Task: estimate the r2SCAN result for hexagonal Ti₃Mo₂Ge₃ (space group P6₃/mcm).
Answer: net magnetic moment 0.0 μB per atom

Q: What does r²SCAN+U give for monoclinic MoBO₃ (space group C2/c)?
A: The net magnetic moment is 0.0 μB per atom.